DFT results

[vdW-DF2] Ti(OiPr)4 adsorbed on bare Al(111), non-dissociative adsorption, θ = 0.69 nm⁻²: shortest interfacial O-Al bond, adsorbate O to substrate Al = 1.86 Å